Computed values

compound, symmetry, system, method, remark, result
trigonal ordered TiTa₀.₅Nb₀.₅N₂, "P3m1, trigonal", -, PBEsol, -, "C33 377.8 GPa; C44 39.30 GPa; Hill-averaged Poisson ratio 0.392; speed of sound (longitudinal, polycrystalline) 6.471 km s⁻¹; transverse elastic wave velocity in the polycrystal 2.727 km s⁻¹; elastic-constant Debye temperature TD 397.1 K"
tetragonal MoRh₂Zn, "I4/mmm, tetragonal", -, LDA, doubtful: it includes the strain energy of another functional's geometry, formation enthalpy -0.22 eV/atom
B2NP, Pmn21, at 9 GPa, PBE0, -, computed smallest direct gap 2.336 eV
SiH3Br, Cmc21, at 4 GPa, LDA, -, average volume per atom 12.3 A^3/atom